First-principles data

HSE06 run on ordered Hf₀.₅Zr₀.₅O₂ (Pc, #7), antimony replacing hafnium (SbHf), M_tot = 0 μ_B at q = +1, M_tot = 1 μ_B at q = 0 (remark: one charge is never the lowest (negative U); such energies were too low in their lab check) finished: photon energy of vertical emission on electron capture at charge +1, if radiative = 0.50 eV, vertical photoionisation energy for electron release from charge state 0 = 3.50 eV
DD-r²SCAN run on β-Ga2O3 (C2/m), Ti on Ga's site next to interstitial H, on the Ga site with 6 O neighbours at a mean 2.00 Å, net spin 0 μB at charge +2 and 1 μB at charge +1, in a metastable form at charge +1 (remark: the pair isn't bound at some charges; the host also self-traps holes; such values missed their lab check) finished: photon energy of vertical emission on hole capture at charge +1, if radiative = 2.53 eV, Franck-Condon photoionization energy for hole release from charge +2 = 4.81 eV
DD-r²SCAN run on theta-Al₂O₃, missing oxygen atom (VO), O site type: 3 × Al at mean 1.79 Å, spin polarization 1 μB at q = +1 and 0 μB at q = 0, metastable minimum used for q = +1 (remark: one charge is never the lowest (negative U); such values missed their lab check) finished: photon energy of vertical emission on electron capture at charge +1, if radiative = 2.99 eV, vertical photoionisation energy for electron release from charge state 0 = 6.23 eV, photon energy of vertical emission on hole capture at charge 0, if radiative = 2.42 eV, Franck-Condon photoionization energy for hole release from charge +1 = 5.66 eV
r2SCAN run on 3C-SiC (F4̄3m, #216), boron replacing carbon (BC), M_tot = 1 μ_B at q = 0, M_tot = 0 μ_B at q = -1 (remark: such energies were too low in their lab check) finished: photon energy of vertical emission on electron capture at charge 0, if radiative = 0.99 eV, Franck-Condon photoionization energy for hole release from charge 0 = 0.73 eV
HISS run on zircon-type HfSiO₄, bismuth replacing hafnium (BiHf), M_tot = 1 μ_B at q = 0, M_tot = 0 μ_B at q = -1 (remark: such values missed their lab check) finished: photon energy of vertical emission on electron capture at charge 0, if radiative = 4.56 eV, vertical photoionisation energy for electron release from charge state -1 = 6.67 eV, photon energy of vertical emission on hole capture at charge -1, if radiative = 1.54 eV, Franck-Condon photoionization energy for hole release from charge 0 = 3.65 eV
HISS run on monoclinic ZrO₂, magnesium replacing zirconium (MgZr), M_tot = 1 μ_B at q = +1, M_tot = 0 μ_B at q = 0 (remark: the same atoms are lower as another defect; such values missed their lab check) finished: photon energy of vertical emission on electron capture at charge +1, if radiative = 3.20 eV
HISS run on C (Fd-3m), Au on C's site, net spin 1 μB at charge +2 and 2 μB at charge +1 (remark: the spin is unsure; such values missed their lab check) finished: photon energy of vertical emission on electron capture at charge +2, if radiative = 5.03 eV, vertical photoionisation energy for electron release from charge state +1 = 5.48 eV, photon energy of vertical emission on hole capture at charge +1, if radiative = 0.54 eV, Franck-Condon photoionization energy for hole release from charge +2 = 0.99 eV
HISS run on AlN, beryllium replacing aluminum (BeAl), M_tot = 1 μ_B at q = 0, M_tot = 0 μ_B at q = -1 (remark: such values missed their lab check) finished: photon energy of vertical emission on electron capture at charge 0, if radiative = 3.71 eV, vertical photoionisation energy for electron release from charge state -1 = 6.49 eV, photon energy of vertical emission on hole capture at charge -1, if radiative = 0.13 eV, Franck-Condon photoionization energy for hole release from charge 0 = 2.91 eV
HSE06 run on Si, silicon–arsenic defect pair (Siᵢ–As_Si), M_tot = 1 μ_B at q = 0, M_tot = 0 μ_B at q = -1 (remark: it has rearranged away from the named sites; such energies were too low in their lab check) finished: photon energy of vertical emission on electron capture at charge 0, if radiative = 0.23 eV, vertical photoionisation energy for electron release from charge state -1 = 0.49 eV, photon energy of vertical emission on hole capture at charge -1, if radiative = 0.65 eV, Franck-Condon photoionization energy for hole release from charge 0 = 0.91 eV
DD-r²SCAN run on GaAs, tin replacing arsenic (SnAs), M_tot = 1 μ_B at q = 0, M_tot = 0 μ_B at q = -1 (remark: such values missed their lab check) finished: photon energy of vertical emission on electron capture at charge 0, if radiative = 0.95 eV, Franck-Condon photoionization energy for hole release from charge 0 = 0.39 eV
HISS run on cubic Y₂O₃ (Ia3̄, #206), chlorine replacing oxygen (ClO), M_tot = 0 μ_B at q = +1, M_tot = 1 μ_B at q = 0 (remark: the host also self-traps holes; such values missed their lab check) finished: photon energy of vertical emission on hole capture at charge 0, if radiative = 4.19 eV
r2SCAN run on HfO₂ (Pca2₁, #29), indium replacing hafnium (InHf), M_tot = 2 μ_B at q = +1, M_tot = 1 μ_B at q = 0 (remark: the same atoms are lower as another defect; one charge would lose its carrier to a band; such energies were too low in their lab check) finished: photon energy of vertical emission on electron capture at charge +1, if radiative = 4.26 eV, Franck-Condon photoionization energy for hole release from charge +1 = 0.68 eV
DD-r²SCAN run on zinc-blende SiGe (F-43m), interstitial H next to interstitial O, an ordered alloy, net spin 1 μB at charge 0 and 0 μB at charge -1 (remark: one charge is never the lowest (negative U); such values missed their lab check) finished: photon energy of vertical emission on electron capture at charge 0, if radiative = 0.18 eV, Franck-Condon photoionization energy for hole release from charge 0 = 0.92 eV
HSE06 run on cubic Sc₂O₃ (Ia3̄, #206), missing oxygen atom (VO), M_tot = 1 μ_B at q = +1, M_tot = 0 μ_B at q = 0 (remark: such energies were too low in their lab check) finished: photon energy of vertical emission on electron capture at charge +1, if radiative = 0.64 eV, vertical photoionisation energy for electron release from charge state 0 = 2.38 eV, photon energy of vertical emission on hole capture at charge 0, if radiative = 3.33 eV, Franck-Condon photoionization energy for hole release from charge +1 = 5.07 eV
HISS run on rutile GeO₂, yttrium replacing germanium (YGe), M_tot = 2 μ_B at q = +1, M_tot = 1 μ_B at q = 0 (remark: such values missed their lab check) finished: photon energy of vertical emission on electron capture at charge +1, if radiative = 2.72 eV, Franck-Condon photoionization energy for hole release from charge +1 = 2.32 eV
DD-r²SCAN run on β-Si₃N₄ (P6₃/m, #176), carbon–boron defect pair (CN–BSi), N site with 3 Si ligands, mean bond length 1.73 Å, net spin moment 1 μB when the charge is +1 and 0 μB when it is 0 (remark: such values missed their lab check) finished: photon energy of vertical emission on electron capture at charge +1, if radiative = 3.48 eV, Franck-Condon photoionization energy for hole release from charge +1 = 3.47 eV
DD-r²SCAN run on zinc-blende CdTe (F-43m), Re on Cd's site, net spin 4 μB at charge +1 and 5 μB at charge 0, in a metastable form at charge +1 (remark: such values missed their lab check) finished: photon energy of vertical emission on electron capture at charge +1, if radiative = 0.76 eV, vertical photoionisation energy for electron release from charge state 0 = 1.40 eV, photon energy of vertical emission on hole capture at charge 0, if radiative = 0.40 eV, Franck-Condon photoionization energy for hole release from charge +1 = 1.04 eV
r2SCAN run on InGaZnO₄ (P2/m, #10), vacancy–silicon defect pair (VGa–SiGa), ordered-cation model, N↑ − N↓ equivalent to 1 μB at q = -1 and 0 μB at q = -2, q = -1 not in its lowest-energy configuration but a metastable one (remark: one charge is never the lowest (negative U); such energies were too low in their lab check) finished: photon energy of vertical emission on electron capture at charge -1, if radiative = 0.53 eV, vertical photoionisation energy for electron release from charge state -2 = 1.47 eV, photon energy of vertical emission on hole capture at charge -2, if radiative = 0.32 eV, Franck-Condon photoionization energy for hole release from charge -1 = 1.26 eV
DD-r²SCAN run on MgO (Fm-3m), Ag on Mg's site, net spin 1 μB at charge +2 and 2 μB at charge +1 (remark: such values missed their lab check) finished: photon energy of vertical emission on electron capture at charge +2, if radiative = 6.18 eV, Franck-Condon photoionization energy for hole release from charge +2 = 2.44 eV
DD-r²SCAN run on alpha-quartz SiO₂, zirconium–sulfur defect pair (ZrSi–SO), total spin moment of 0 μB in the +2 charge state and 1 μB in the +1 charge state, with a metastable structure in the +2 charge state (remark: it has rearranged away from the named sites; a lower electronic state was found; such values missed their lab check) finished: photon energy of vertical emission on electron capture at charge +2, if radiative = 4.36 eV, Franck-Condon photoionization energy for hole release from charge +2 = 6.22 eV
DD-r²SCAN run on GaN, vacancy–aluminum defect pair (VN–AlGa), M_tot = 1 μ_B at q = +2, M_tot = 0 μ_B at q = +1 (remark: one charge is never the lowest (negative U); the pair isn't bound at some charges; such values missed their lab check) finished: photon energy of vertical emission on electron capture at charge +2, if radiative = 1.97 eV, Franck-Condon photoionization energy for hole release from charge +2 = 1.72 eV
HISS run on c-In₂O₃, selenium replacing oxygen (SeO), total spin moment of 1 μB in the +3 charge state and 0 μB in the +2 charge state, with a metastable structure in the +3 charge state (remark: it has rearranged away from the named sites; one charge is never the lowest (negative U); such values missed their lab check) finished: photon energy of vertical emission on electron capture at charge +3, if radiative = 2.24 eV
HSE06 run on rutile TiO₂, vanadium replacing titanium, M_tot = 1 μ_B at q = 0, M_tot = 2 μ_B at q = -1 (remark: depends on the cell's size; the host also self-traps holes; such energies were too low in their lab check) finished: photon energy of vertical emission on hole capture at charge -1, if radiative = 1.15 eV, Franck-Condon photoionization energy for hole release from charge 0 = 3.38 eV
r2SCAN run on A-type La₂O₃, tin replacing lanthanum (SnLa), total spin moment of 0 μB in the -1 charge state and 1 μB in the -2 charge state, with a metastable structure in the -1 charge state (remark: one charge is never the lowest (negative U); one charge would lose its carrier to a band; the host also self-traps holes; such energies were too low in their lab check) finished: photon energy of vertical emission on hole capture at charge -2, if radiative = 2.49 eV